According to r2SCAN, delafossite CuRhO₂ has a crystallographic density D_x of 7.04 g/cm³, a decomposition energy (negative if stable) of -50 meV atom⁻¹ and an atomization energy per atom of 4.56 eV atom⁻¹.
According to r²SCAN+rVV10, CsCl-type ThTe has a calculated VBM–CBM gap of 0.00 eV.